{"formula": "reaction Ru(C2H5)Cp(CO)2* → Ru(C2H5)Cp(CO)* + CO* on Ru(0001) precovered with 10.1 H per nm²", "case": "1.59 nm² cell", "xc": "harmonic transition-state theory on RPBE//rev-vdW-DF2", "remark": "the search may have missed a lower arrangement of the layer; may be too fast, as any rise to the separated fragments isn't counted", "log10 of the forward rate constant in s⁻¹ (200 °C)": 11.1, "log10 of the forward rate constant in s⁻¹ (300 °C)": 11.3, "log10 of the forward rate constant in s⁻¹ (400 °C)": 11.5, "log10 of the reaction probability per collision from the gas (300 °C, if the layer doesn't block it)": -8.1}
{"formula": "SiN(CH3)2(a) → N(CH3)2(a) + Si(a) on the Mo(321) facet", "xc": "harmonic transition-state theory on rev-vdW-DF2", "remark": "this method missed its lab check on barriers", "log10 of the forward rate constant in s⁻¹ (200 °C)": 8.9, "log10 of the forward rate constant in s⁻¹ (300 °C)": 9.7, "log10 of the forward rate constant in s⁻¹ (400 °C)": 10.2, "log10 of the backward rate constant in s⁻¹ (300 °C, per site at unit coverages)": 1.9}